Calculated properties

With GFN1-xTB (tight binding), we obtain for Co3NiSi8 in Pm-3m a volume of 13.9 Å³/atom. Calculations on MnSe in R-3m with HSE06 hybrid DFT yield a largest spin moment on one atom of 4.454 μB. Calculations on SiSn in R-3m with MACE-MPA-0 (machine-learned potential) (remark: without LO-TO splitting) yield a top optical phonon of 355 cm-1. Calculations on AgCu2Sn in F-43m with PET-OMAD-S (machine-learned potential) (remark: without LO-TO splitting) yield a top optical phonon of 163 cm-1.